We ran DD-PBE0 on HSE06 geometries on the H_i-Va_Si associate in c-Si (charge 0, spin 1/2, about Cs symmetry, nucleus: Si with 4 Si at 2.36 Å, 3.8 Å from the atom with the most spin) (remark: the isotropic part lacks core polarization) and found that its isotropic hyperfine interaction with the ²⁹Si nucleus is -25.1 MHz and its axial spin-dipolar term b of the ²⁹Si A-tensor (A∥ = a_iso + 2b) is -4.76 MHz. We ran PBEsol on HSE06 geometries on Cr_Si in 4H-SiC in No. 186 (4H polytype, charge -2, spin 2, on the quasi-cubic site of Si, about C3v symmetry, nucleus: Si with 4 C at 1.81 to 1.90 Å, 3.08 Å from the atom with the most spin, mean of 6 alike) (remark: the isotropic part lacks core polarization) and found that its isotropic hyperfine interaction with the ²⁹Si nucleus is -12.7 MHz and its axial spin-dipolar term b of the ²⁹Si A-tensor (A∥ = a_iso + 2b) is -0.41 MHz. We ran DD-PBE0 on HSE06 geometries on N_Si in β-Si3N4 (charge -2, spin 1/2, about C1 symmetry, nucleus: Si with 4 N at 1.72 to 1.77 Å, 2.8 Å from the atom with the most spin) (remark: the isotropic part lacks core polarization) and found that its isotropic hyperfine interaction with the ²⁹Si nucleus is -8.21 MHz and its axial spin-dipolar term b of the ²⁹Si A-tensor (A∥ = a_iso + 2b) is -2.48 MHz. We ran HSE on F on O's site next to F on O's site in α-quartz SiO2 in P3221 (charge -1, spin 1/2, about C1 symmetry, nucleus: Si with 4 O at 1.58 to 1.63 Å, 3.14 Å from the atom with the most spin) (remark: this charge is never the stable one; the isotropic part lacks core polarization) and found that its isotropic hyperfine interaction with the ²⁹Si nucleus is -28.7 MHz and its axial spin-dipolar term b of the ²⁹Si A-tensor (A∥ = a_iso + 2b) is -1.76 MHz.